Simulation summary

PBEsol run on Pb2Cd6S7Se (P3m1) finished: harmonic mean of the directional hole effective masses = 0.401 m_0, median optical transition energy = 4.690 eV
PBEsol run on Sr2GeO4 (Ama2) finished: harmonic mean of the directional hole effective masses = 0.999 m_0
PBEsol run on CuAgB2S4 (I-4) finished: harmonic mean of the directional hole effective masses = 0.742 m_0
r²SCAN run on PbGeSi4N8 (I-4) finished: harmonic mean of the directional hole effective masses = 1.470 m_0, Hill-averaged shear modulus GH = 114.6 GPa, Young's modulus (Voigt–Reuss–Hill average) = 294.1 GPa, C11 = 338.6 GPa, C12 = 173.9 GPa
r²SCAN run on wurtz-kesterite Cu2ZnSiS4, -1.5% uniaxial strain along [100] finished: harmonic mean of the directional hole effective masses = 0.869 m_0, ΔE vs. the undeformed cell = 2.023 meV atom⁻¹, σ_uniaxial (tensile > 0) = -2.360 GPa
PBEsol run on CuCN (P6mm), +2.4% biaxial strain in the (11-20) plane, other dimensions held finished: harmonic mean of the directional hole effective masses = 2.208 m_0, ΔE vs. the undeformed cell = 15.80 meV atom⁻¹, mean in-plane stress (negative in compression) = 7.410 GPa
HLE17 run on AgInSe2 (P42/m), -0.5% uniaxial strain along [100] finished: harmonic mean of the directional hole effective masses = 1.603 m_0
r2SCAN+D3(BJ) run on C3H3BrN2O3 (P21/m) (remark: doubtful) finished: harmonic mean of the directional hole effective masses = 2.803 m_0
r²SCAN run on GeZrO3 (R3m) finished: harmonic mean of the directional hole effective masses = 1.552 m_0, Hill-averaged shear modulus GH = 43.22 GPa, Young's modulus (Voigt–Reuss–Hill average) = 115.5 GPa, C11 = 243.7 GPa, C12 = 142.4 GPa
r2SCAN+D3(BJ) run on C6H11NS5 (P1) (remark: doubtful) finished: harmonic mean of the directional hole effective masses = 3.300 m_0
HSE06+D3 run on C8H6ClN (P-1) (remark: doubtful) finished: harmonic mean of the directional hole effective masses = 8.945 m_0
r²SCAN run on Ba4PbBr10 (I4/m) (remark: doubtful) finished: harmonic mean of the directional hole effective masses = 1.050 m_0
PBEsol run on CdSnZn2Te4 (Aem2) (remark: doubtful: the gap is so narrow that the bands may be inverted) finished: harmonic mean of the directional hole effective masses = 0.450 m_0
r²SCAN run on Cs2KMoBr6 (Fm-3m) finished: harmonic mean of the directional hole effective masses = 2.818 m_0, Hill-averaged shear modulus GH = 8.10 GPa, Young's modulus (Voigt–Reuss–Hill average) = 21.03 GPa, C11 = 41.57 GPa, C12 = 5.31 GPa, C44 = 4.39 GPa
PBEsol run on Li2CaNb2O7 (I4/mmm) finished: harmonic mean of the directional hole effective masses = 1.665 m_0
PBEsol run on SrHgF4 (Cmcm) (remark: doubtful) finished: harmonic mean of the directional hole effective masses = 1.599 m_0
BLYP run on RbNaCdTe2 (Cm) (remark: doubtful) finished: harmonic mean of the directional hole effective masses = 0.570 m_0
SG4 run on Li2ZnBr2I2 (P1), +2% uniaxial strain along [010] finished: harmonic mean of the directional hole effective masses = 1.086 m_0, ΔE vs. the undeformed cell = 0.315 meV atom⁻¹, σ_uniaxial (tensile > 0) = 0.186 GPa
HSE06 run on NaCaSbCl6 (P312) (remark: doubtful) finished: harmonic mean of the directional hole effective masses = 1.762 m_0
r2SCAN+D3(BJ) run on C7H9NO2S (P1), +1.5% biaxial strain in the (100) plane (remark: doubtful) finished: harmonic mean of the directional hole effective masses = 3.380 m_0
PBEsol run on Tl2GeSe3 (P-1), +1.5% biaxial strain in the (001) plane, other dimensions held finished: harmonic mean of the directional hole effective masses = 0.590 m_0, ΔE vs. the undeformed cell = 1.361 meV atom⁻¹, mean in-plane stress (negative in compression) = 0.573 GPa
r²SCAN run on Rb2InGaAs2O (Cm), at 1 GPa (remark: doubtful) finished: harmonic mean of the directional hole effective masses = 0.414 m_0
PBEsol run on Ag2CdCl4 (C2/m), on the lattice of K2CdCl4 (remark: doubtful) finished: harmonic mean of the directional hole effective masses = 1.023 m_0
r2SCAN+D3(BJ) run on N (P63/mmc), +2% biaxial strain in the (0001) plane, other dimensions held (remark: doubtful) finished: harmonic mean of the directional hole effective masses = 3.303 m_0
r2SCAN+D3(BJ) run on C18H12 (C2/c) finished: harmonic mean of the directional hole effective masses = 1.888 m_0
r²SCAN run on TiSn3S6Se2 (R-3m) finished: harmonic mean of the directional hole effective masses = 0.809 m_0, median optical transition energy = 4.281 eV
rev-vdW-DF2 run on Te2O2SeS (Pm), +2% biaxial strain in the (001) plane (remark: doubtful: it relaxed to a cell whose proportions differ from the given one's by over 8%) finished: harmonic mean of the directional hole effective masses = 0.535 m_0, median optical transition energy = 3.102 eV, ΔE vs. the undeformed cell = 3.621 meV atom⁻¹, mean in-plane stress (negative in compression) = 1.565 GPa
PBEsol run on SrTa4O11 (P6322), +2% uniaxial strain along [1-100] finished: harmonic mean of the directional hole effective masses = 1.420 m_0, ΔE vs. the undeformed cell = 0.656 meV atom⁻¹, σ_uniaxial (tensile > 0) = 1.150 GPa
mBEEF run on C7H8N4Te (P21), -1% biaxial strain in the (010) plane (remark: doubtful) finished: harmonic mean of the directional hole effective masses = 8.371 m_0
TASK run on MgIn2GeN4 (I-42m) finished: harmonic mean of the directional hole effective masses = 0.405 m_0
revTPSS run on Pb3Ti2SnO9 (Cm), -1.5% uniaxial strain along [001] finished: harmonic mean of the directional hole effective masses = 0.608 m_0
r2SCAN+rVV10 run on Ga4AlPN6 (R3), on the lattice of Ga4AlBN6 (remark: doubtful) finished: harmonic mean of the directional hole effective masses = 4.460 m_0